Si substituting for Ga (next to 12 Ga) in HfGa7 (space group Fm-3m) (1 in 28) was studied in r2SCAN, where its density of states within about 0.4 eV of the Fermi energy equals 0.452 states/eV per atom.

Within AM05, a Fe-on-Co substitution in Al₂CoRh (space group #225) (1 out of 8) is found to have a density of states within about 0.4 eV of the Fermi energy of 0.353 states/eV per atom.

Within PBEsol, neutral O in an interstitial position in Ga₂Pd₄HfSc (space group #187) (periodic cell with 32 atoms) is found to have a density of states within about 0.4 eV of the Fermi energy of 0.509 states/eV per atom.

A Pd-on-Pt substitution (next to 8 Pt and 4 V) in Pt₃V₂ (space group #139) (1 out of 15) was studied in vdW-DF3-opt1, where its density of states within about 0.4 eV of the Fermi energy equals 0.840 states/eV per atom.

Co₇Rh (space group #225) was studied in PBEsol, where its density of states within about 0.4 eV of the Fermi energy equals 1.241 states/eV per atom, its spin polarization ratio near the Fermi energy equals -47.42 % and its largest single-site spin moment (m_max) equals 1.826 μB.

Within PBEsol, a Ca-on-Ba substitution in PbFe₃Ba₄O₁₂ (space group #229) (1 out of 8) is found to have a density of states within about 0.4 eV of the Fermi energy of 0.264 states/eV per atom, a total magnetic moment per cell of 23.03 μB and a largest single-site spin moment (m_max) of 2.907 μB.

Within r2SCAN+SOC, TaHfSi (space group #46) is found to have a density of states within about 0.4 eV of the Fermi energy of 0.486 states/eV per atom.

A neutral Ti vacancy in TiCoGe2 (space group P4/nmm) (32-atom cell) was studied in vdW-DF-cx, where its density of states within about 0.4 eV of the Fermi energy equals 0.630 states/eV per atom.

Within r2SCAN, a neutral Pt-site vacancy in Ni₃PtCo₂ (space group #38) (periodic cell with 36 atoms) is found to have a density of states within about 0.4 eV of the Fermi energy of 1.047 states/eV per atom, a spin polarization ratio near the Fermi energy of -71.91 %, a total magnetic moment per cell of 38.76 μB and a largest single-site spin moment (m_max) of 2.096 μB.

Within PBEsol, Si substituting for C (next to 3 Hf and 3 Ta) in V2HfTa2C5 (space group R3m) (1 in 20) is found to have a density of states within about 0.4 eV of the Fermi energy of 0.366 states/eV per atom.

Within r2SCAN+SOC, a neutral Sc antisite on the Pt site in ZnPt₂Sc (space group #139) (periodic cell with 32 atoms) is found to have a density of states within about 0.4 eV of the Fermi energy of 0.354 states/eV per atom.

Within r2SCAN, a Sc-on-Ti substitution in NbTaTi (space group #156) (1 out of 9) is found to have a density of states within about 0.4 eV of the Fermi energy of 1.336 states/eV per atom.

An As-on-Se substitution in Sn₃NbS₇Se (space group #156) (1 out of 4) was studied in rVV10, where its density of states within about 0.4 eV of the Fermi energy equals 0.225 states/eV per atom.

Within SCAN+rVV10, MnHf₃Sc₃Se₂ (space group #189) is found to have a density of states within about 0.4 eV of the Fermi energy of 0.917 states/eV per atom.

Sn₅AlMn₆Zr (space group #187) was studied in r2SCAN, where its density of states within about 0.4 eV of the Fermi energy equals 0.503 states/eV per atom, its spin polarization ratio near the Fermi energy equals -18.05 % and its largest single-site spin moment (m_max) equals 2.633 μB.

A neutral Pd-site vacancy (13-fold site) in AlAg₂Pd₃ (space group #12) (periodic cell with 36 atoms) was studied in PBEsol, where its density of states within about 0.4 eV of the Fermi energy equals 0.276 states/eV per atom.

Li substituting for Ga in Y2CuGa (space group P4/mmm) (1 in 8) was studied in AM05, where its density of states within about 0.4 eV of the Fermi energy equals 0.786 states/eV per atom.

YCo5 (space group P6/mmm) was studied in PBEsol, where its density of states within about 0.4 eV of the Fermi energy equals 1.458 states/eV per atom, its spin polarization ratio near the Fermi energy equals -66.83 % and its largest single-site spin moment (m_max) equals 1.460 μB. As measured, YCo5 (P6/mmm) has an ordered moment of 1.74 μB (CaCu5 type, for Co, neutron diffraction).

Within r2SCAN+rVV10, a neutral Ti-on-Mn antisite in TiMo2Mn (space group F-43m) (32-atom cell) is found to have a density of states within about 0.4 eV of the Fermi energy of 0.718 states/eV per atom.

Within r2SCAN, PtTa₂Ge₂ (space group #12) is found to have a density of states within about 0.4 eV of the Fermi energy of 0.302 states/eV per atom, a shear modulus (VRH average) of 49.33 GPa, a Hill-averaged Young's modulus of 136.0 GPa, a polycrystalline Poisson's ratio ν (Hill average) of 0.378, a polycrystalline longitudinal elastic wave velocity vl of 4.224 km/s and a polycrystalline transverse sound velocity of 1.870 km/s.

Within SOGGA, a Ge-on-Sb substitution in AlHf₄C₂Sb (space group #187) (1 out of 4) is found to have a density of states within about 0.4 eV of the Fermi energy of 0.353 states/eV per atom.

Al₉Cu₂Ir (space group #123) was studied in HISS, where its density of states within about 0.4 eV of the Fermi energy equals 0.253 states/eV per atom.

Within PBEsol, a Sn-on-Al substitution (site 1 of 3) in Al₁₀Cu₄Ru (space group #139) (1 out of 20) is found to have a density of states within about 0.4 eV of the Fermi energy of 0.368 states/eV per atom.

Ga₂InRuSc₄ (space group #166) was studied in OFR2, where its density of states within about 0.4 eV of the Fermi energy equals 0.441 states/eV per atom.